First-principles data

At the r²SCAN+rVV10 level, monoclinic CaY5As6 in C2/m shows an imaginary part of the interband dielectric function at 0.5 eV of 10, an imaginary part of the interband dielectric function at 0.75 eV of 12, an imaginary part of the interband dielectric function at 1 eV of 10, an imaginary part of the interband dielectric function at 1.25 eV of 10, an imaginary part of the interband dielectric function at 1.5 eV of 10 and an imaginary part of the interband dielectric function at 2 eV of 7.6.